{"formula": "KNi2Se2", "sg": "No. 139", "case": "compare: mixture", "xc": "PBE against the same mixture", "formation energy from competing phases (GGA-PBE) [meV/atom]": 57}
{"formula": "thallium gallium ditelluride (TlGaTe2)", "sg": "No. 140", "xc": "HSE", "calculated minimum direct energy gap [eV]": 1.01}
{"formula": "potassium lanthanum tetrafluoride (KLaF4)", "sg": "No. 141", "xc": "GGA-PBE", "ρ [g/cm3]": 4.00, "energy above the lowest-energy combination of other phases [meV/atom]": -15, "energy of cohesion [eV per atom]": 5.34}
{"formula": "ScNiB4", "sg": "No. 65", "xc": "GGA-PBE", "shear modulus [GPa]": 146, "Young's modulus (Y) [GPa]": 355}